First-principles data

an O vacancy holding two H in amorphous In-Zn oxide (In:Zn = 5:1), mean over sites | HSE06 + transition-state theory with r2SCAN prefactors (remark: a learned potential made the glass; not checked against measurements) | log10 of the lowest-barrier hop's rate per second (charge 0, H moves among the metals, at 100 °C): 3.7 | log10 of the lowest-barrier hop's rate per second (charge 0, H moves among the metals, at 250 °C): 6.4 | log10 of the lowest-barrier hop's rate per second (charge 0, H moves among the metals, at 400 °C): 7.9
missing oxygen atom in amorphous In-Ga-Zn oxide with In, Ga and Zn in the atomic ratio 2:1:1, site-averaged value | DD-PBE0 + transition-state theory with r2SCAN prefactors (remark: a learned potential made the glass; not checked against measurements; in r2SCAN it would probably ionise first at most sites; a larger cell would probably lower r2SCAN's barrier at most sites) | log10 of the lowest-barrier hop's rate per second (charge 0, the vacancy moves, at 100 °C): -13.1 | log10 of the lowest-barrier hop's rate per second (charge 0, the vacancy moves, at 250 °C): -5.3 | log10 of the lowest-barrier hop's rate per second (charge 0, the vacancy moves, at 400 °C): -1.0
(H<sub>2</sub>)_i in a-InGaO (In:Ga = 1:5), averaged over sites bordering voids | r2SCAN + transition-state theory (remark: a learned potential made the glass; not checked against measurements) | log10 of the lowest-barrier hop's rate per second (charge 0, H2 moves to another place, at 100 °C): -1.4 | log10 of the lowest-barrier hop's rate per second (charge 0, H2 moves to another place, at 250 °C): 2.5 | log10 of the lowest-barrier hop's rate per second (charge 0, H2 moves to another place, at 400 °C): 4.6
O vacancy holding two H in amorphous In-Zn oxide (In:Zn = 1:2), site-averaged value | HISS + transition-state theory with r2SCAN prefactors (remark: a learned potential made the glass; not checked against measurements; a larger cell would probably lower r2SCAN's barrier at some sites) | log10 of the lowest-barrier hop's rate per second (charge 0, from two H on metals to one H on metal and a hydroxyl, at 100 °C): -4.1 | log10 of the lowest-barrier hop's rate per second (charge 0, from two H on metals to one H on metal and a hydroxyl, at 250 °C): 0.7 | log10 of the lowest-barrier hop's rate per second (charge 0, from two H on metals to one H on metal and a hydroxyl, at 400 °C): 3.5
two H atoms trapped in an O vacancy in low-density amorphous InGaZnO<sub>4</sub> (ρ = 4.75 g/cm³), site-averaged value | HISS + transition-state theory with r2SCAN prefactors (remark: a learned potential made the glass; not checked against measurements; a larger cell would probably lower r2SCAN's barrier at some sites) | log10 of the lowest-barrier hop's rate per second (charge 0, from two H on metals to one H on metal and a hydroxyl, at 100 °C): -7.6 | log10 of the lowest-barrier hop's rate per second (charge 0, from two H on metals to one H on metal and a hydroxyl, at 250 °C): -1.7 | log10 of the lowest-barrier hop's rate per second (charge 0, from two H on metals to one H on metal and a hydroxyl, at 400 °C): 1.7
an interstitial H2 molecule in amorphous In-Ga-Zn oxide (In:Ga:Zn = 2:1:3), mean over sites beside voids | HSE06 + transition-state theory with r2SCAN prefactors (remark: a learned potential made the glass; not checked against measurements) | log10 of the lowest-barrier hop's rate per second (charge 0, from H2 to one H on metal and a hydroxyl, at 100 °C): 6.4 | log10 of the lowest-barrier hop's rate per second (charge 0, from H2 to one H on metal and a hydroxyl, at 250 °C): 8.0 | log10 of the lowest-barrier hop's rate per second (charge 0, from H2 to one H on metal and a hydroxyl, at 400 °C): 9.0
V_O filled by one H in amorphous In-Zn-O, In:Zn = 1:1, site-averaged value | HSE06 + transition-state theory with r2SCAN prefactors (remark: a learned potential made the glass; not checked against measurements; in r2SCAN it would probably ionise first at some sites) | log10 of the lowest-barrier hop's rate per second (charge +1, from H on metal to a hydroxyl, at 100 °C): -2.5 | log10 of the lowest-barrier hop's rate per second (charge +1, from H on metal to a hydroxyl, at 250 °C): 1.9 | log10 of the lowest-barrier hop's rate per second (charge +1, from H on metal to a hydroxyl, at 400 °C): 4.5
substitutional hydrogen on an oxygen site, H_O, in amorphous indium gallium zinc oxide (In:Ga:Zn = 4:1:1), site-averaged value | r2SCAN + transition-state theory (remark: a learned potential made the glass; not checked against measurements; in r2SCAN it would probably ionise first at some sites) | log10 of the lowest-barrier hop's rate per second (charge +1, from H on metal to a hydroxyl, at 100 °C): -1.3 | log10 of the lowest-barrier hop's rate per second (charge +1, from H on metal to a hydroxyl, at 250 °C): 2.8 | log10 of the lowest-barrier hop's rate per second (charge +1, from H on metal to a hydroxyl, at 400 °C): 5.1
interstitial H in amorphous In-Ga-Zn oxide (In:Ga:Zn = 1:1:4), mean over sites | HISS + transition-state theory with r2SCAN prefactors (remark: a learned potential made the glass; not checked against measurements; in r2SCAN it would probably ionise first at some sites) | log10 of the lowest-barrier hop's rate per second (charge -1, H moves among the metals, at 100 °C): 2.6 | log10 of the lowest-barrier hop's rate per second (charge -1, H moves among the metals, at 250 °C): 5.6 | log10 of the lowest-barrier hop's rate per second (charge -1, H moves among the metals, at 400 °C): 7.2
an O vacancy holding two H in amorphous In-Ga-Zn oxide (In:Ga:Zn = 5:1:3), mean over sites | HSE06 + transition-state theory with r2SCAN prefactors (remark: a learned potential made the glass; not checked against measurements; a larger cell would probably lower r2SCAN's barrier at most sites) | log10 of the lowest-barrier hop's rate per second (charge 0, from two H on metals to one H on metal and a hydroxyl, at 100 °C): -4.3 | log10 of the lowest-barrier hop's rate per second (charge 0, from two H on metals to one H on metal and a hydroxyl, at 250 °C): 0.6 | log10 of the lowest-barrier hop's rate per second (charge 0, from two H on metals to one H on metal and a hydroxyl, at 400 °C): 3.4
an O vacancy holding one H in amorphous In-Ga-Zn oxide (In:Ga:Zn = 1:1:2), mean over sites | HSE06 + transition-state theory with r2SCAN prefactors (remark: a learned potential made the glass; not checked against measurements) | log10 of the lowest-barrier hop's rate per second (charge +1, H moves among the metals, at 100 °C): -10.8 | log10 of the lowest-barrier hop's rate per second (charge +1, H moves among the metals, at 250 °C): -3.9 | log10 of the lowest-barrier hop's rate per second (charge +1, H moves among the metals, at 400 °C): -0.1
substitutional hydrogen on an oxygen site, H_O, in amorphous indium gallium zinc oxide (In:Ga:Zn = 2:1:2), site-averaged value | HISS + transition-state theory with r2SCAN prefactors (remark: a learned potential made the glass; not checked against measurements) | log10 of the lowest-barrier hop's rate per second (charge +1, H moves among the metals, at 100 °C): -12.0 | log10 of the lowest-barrier hop's rate per second (charge +1, H moves among the metals, at 250 °C): -4.8 | log10 of the lowest-barrier hop's rate per second (charge +1, H moves among the metals, at 400 °C): -0.8
interstitial H in amorphous In-Ga-Zn oxide (In:Ga:Zn = 1:4:1), mean over sites | DD-PBE0 + transition-state theory with r2SCAN prefactors (remark: a learned potential made the glass; not checked against measurements; in r2SCAN it would probably ionise first at some sites; a larger cell would probably lower r2SCAN's barrier at some sites) | log10 of the lowest-barrier hop's rate per second (charge -1, from H on metal to a hydroxyl, at 100 °C): -2.8 | log10 of the lowest-barrier hop's rate per second (charge -1, from H on metal to a hydroxyl, at 250 °C): 1.8 | log10 of the lowest-barrier hop's rate per second (charge -1, from H on metal to a hydroxyl, at 400 °C): 4.4
an interstitial H2 molecule in amorphous In-Ga-Zn oxide (In:Ga:Zn = 2:3:1), mean over sites beside voids | HSE06 (relaxed in HSE06) + transition-state theory with r2SCAN prefactors (remark: a learned potential made the glass; not checked against measurements) | log10 of the lowest-barrier hop's rate per second (charge 0, from H2 to one H on metal and a hydroxyl, at 100 °C): 4.1 | log10 of the lowest-barrier hop's rate per second (charge 0, from H2 to one H on metal and a hydroxyl, at 250 °C): 6.3 | log10 of the lowest-barrier hop's rate per second (charge 0, from H2 to one H on metal and a hydroxyl, at 400 °C): 7.5
an O vacancy holding one H in amorphous In2O3, mean over sites | HSE06 (relaxed in HSE06) + transition-state theory with r2SCAN prefactors (remark: a learned potential made the glass; not checked against measurements; in r2SCAN it would probably ionise first at most sites) | log10 of the lowest-barrier hop's rate per second (charge +1, H moves among the metals, at 100 °C): -10.4 | log10 of the lowest-barrier hop's rate per second (charge +1, H moves among the metals, at 250 °C): -3.6 | log10 of the lowest-barrier hop's rate per second (charge +1, H moves among the metals, at 400 °C): 0.2
V_O in a-Ga-Zn-O (Ga:Zn = 5:1), site-averaged value | DD-PBE0 + transition-state theory with r2SCAN prefactors (remark: a learned potential made the glass; not checked against measurements; in r2SCAN it would probably ionise first at most sites; a larger cell would probably lower r2SCAN's barrier at most sites) | log10 of the lowest-barrier hop's rate per second (charge 0, the vacancy moves, at 100 °C): -14.1 | log10 of the lowest-barrier hop's rate per second (charge 0, the vacancy moves, at 250 °C): -6.0 | log10 of the lowest-barrier hop's rate per second (charge 0, the vacancy moves, at 400 °C): -1.5
an interstitial H2 molecule in amorphous In-Ga oxide (In:Ga = 1:1), mean over sites beside voids | HISS + transition-state theory with r2SCAN prefactors (remark: a learned potential made the glass; not checked against measurements) | log10 of the lowest-barrier hop's rate per second (charge 0, from H2 to one H on metal and a hydroxyl, at 100 °C): 4.4 | log10 of the lowest-barrier hop's rate per second (charge 0, from H2 to one H on metal and a hydroxyl, at 250 °C): 6.6 | log10 of the lowest-barrier hop's rate per second (charge 0, from H2 to one H on metal and a hydroxyl, at 400 °C): 7.8
V_O+2H complex in a-InGaZnO (In:Ga:Zn = 10:1:1), site-averaged value | r2SCAN + transition-state theory (remark: a learned potential made the glass; not checked against measurements; in r2SCAN it would probably ionise first at some sites) | log10 of the lowest-barrier hop's rate per second (charge 0, H moves among the metals, at 100 °C): -0.3 | log10 of the lowest-barrier hop's rate per second (charge 0, H moves among the metals, at 250 °C): 3.5 | log10 of the lowest-barrier hop's rate per second (charge 0, H moves among the metals, at 400 °C): 5.5
H<sub>2</sub> molecule at an interstitial site in amorphous InGaZnO with an In:Ga:Zn ratio of 3:1:1, averaged over sites bordering voids | HSE06 + transition-state theory with r2SCAN prefactors (remark: a learned potential made the glass; not checked against measurements) | log10 of the lowest-barrier hop's rate per second (charge 0, from H2 to one H on metal and a hydroxyl, at 100 °C): 5.6 | log10 of the lowest-barrier hop's rate per second (charge 0, from H2 to one H on metal and a hydroxyl, at 250 °C): 7.5 | log10 of the lowest-barrier hop's rate per second (charge 0, from H2 to one H on metal and a hydroxyl, at 400 °C): 8.5
V_O in a-Ga-Zn-O (Ga:Zn = 2:1), site-averaged value | HSE06 + transition-state theory with r2SCAN prefactors (remark: a learned potential made the glass; not checked against measurements; in r2SCAN it would probably ionise first at most sites; a larger cell would probably lower r2SCAN's barrier at some sites) | log10 of the lowest-barrier hop's rate per second (charge 0, the vacancy moves, at 100 °C): -10.6 | log10 of the lowest-barrier hop's rate per second (charge 0, the vacancy moves, at 250 °C): -3.6 | log10 of the lowest-barrier hop's rate per second (charge 0, the vacancy moves, at 400 °C): 0.3
an O vacancy holding two H in amorphous In-Ga-Zn oxide (In:Ga:Zn = 3:2:1), mean over sites | HISS + transition-state theory with r2SCAN prefactors (remark: a learned potential made the glass; not checked against measurements; in r2SCAN it would probably ionise first at some sites; a larger cell would probably lower r2SCAN's barrier at some sites) | log10 of the lowest-barrier hop's rate per second (charge 0, from two H on metals to H2, at 100 °C): -6.9 | log10 of the lowest-barrier hop's rate per second (charge 0, from two H on metals to H2, at 250 °C): -1.3 | log10 of the lowest-barrier hop's rate per second (charge 0, from two H on metals to H2, at 400 °C): 1.9
V_O filled by one H in amorphous Ga-Zn-O, Ga:Zn = 1:2, site-averaged value | HISS + transition-state theory with r2SCAN prefactors (remark: a learned potential made the glass; not checked against measurements) | log10 of the lowest-barrier hop's rate per second (charge +1, from H on metal to a hydroxyl, at 100 °C): -6.7 | log10 of the lowest-barrier hop's rate per second (charge +1, from H on metal to a hydroxyl, at 250 °C): -1.1 | log10 of the lowest-barrier hop's rate per second (charge +1, from H on metal to a hydroxyl, at 400 °C): 2.1
interstitial H in amorphous In-Zn oxide (In:Zn = 1:5), mean over sites | HSE06 (relaxed in HSE06) + transition-state theory with r2SCAN prefactors (remark: a learned potential made the glass; not checked against measurements; only 9 of 24 sites gave a value; a larger cell would probably lower r2SCAN's barrier at most sites) | log10 of the lowest-barrier hop's rate per second (charge -1, from H on metal to a hydroxyl, at 100 °C): -0.8 | log10 of the lowest-barrier hop's rate per second (charge -1, from H on metal to a hydroxyl, at 250 °C): 3.1 | log10 of the lowest-barrier hop's rate per second (charge -1, from H on metal to a hydroxyl, at 400 °C): 5.4
H_i in amorphous Ga<sub>2</sub>O<sub>3</sub>, site-averaged value | HSE06 (relaxed in HSE06) + transition-state theory with r2SCAN prefactors (remark: a learned potential made the glass; not checked against measurements) | log10 of the lowest-barrier hop's rate per second (charge +1, the proton moves to another O, at 100 °C): 4.6 | log10 of the lowest-barrier hop's rate per second (charge +1, the proton moves to another O, at 250 °C): 7.0 | log10 of the lowest-barrier hop's rate per second (charge +1, the proton moves to another O, at 400 °C): 8.3